Task: estimate the r2SCAN result for interstitial O at the Si-terminated CoSi₂(111)/N-terminated WC-type TaN(0001) coincidence interface (lowest-energy site, one solute atom per 0.86 nm², 7:12 surface unit cell match, twist angle 10.9°, TaN strain -2.2% and -2.2%) (remark: an idealized interface, with no sites tried inside the TaN; a lower structure may exist; the clean interface may be only metastable).
Answer: shortest O-Si distance from the solute 1.66 Å and Voronoi volume of the O solute 12.2 Å³